Simulation summary

Calculations on an O atom (bonded to 1 In and 3 Zn; to 2 In and 1 Zn without the defect; 3.42 Å from the defect) at interstitial H (charge -1; as a hydroxyl; nearest metals Ga at 2.5 Å, Zn at 2.7 Å, In at 3.0 Å, In at 3.2 Å and Zn at 3.6 Å) in amorphous InGaZnO4 with DFT (r2SCAN) (remark: not checked against measurements; a learned potential made the glass; metals trap two of the electrons, and in HSE06 such forms are almost never as stable as charge +1; includes a lasting rearrangement of the glass; without the cell's charged background, about 0.2 eV higher per unit of positive charge; with the core hole its sign may differ) yield an initial-state O 1s core-level shift (CLS) from the mean O binding energy in the defect-free film of -0.28 eV and an initial-state O 1s core-level binding energy shift relative to the same atom in the defect-free structure of -0.04 eV. Calculations on an O atom (bonded to 3 Ga and 1 Zn; 3.08 Å from the defect) at an O vacancy holding one H (charge +1; as H on metal; the missing O was bonded to 1 Ga and 3 Zn; nearest metals Ga at 1.7 Å, Zn at 2.1 Å, Zn at 2.1 Å, Zn at 2.3 Å and Ga at 3.0 Å) in amorphous In-Ga-Zn-O (In:Ga:Zn = 1:3:2) with DFT (r2SCAN) (remark: not checked against measurements; a learned potential made the glass; without the cell's charged background, about 0.2 eV higher per unit of positive charge; with the core hole its sign may differ) yield an initial-state O 1s core-level shift (CLS) from the mean O binding energy in the defect-free film of 0.94 eV and an initial-state O 1s core-level binding energy shift relative to the same atom in the defect-free structure of 0.10 eV.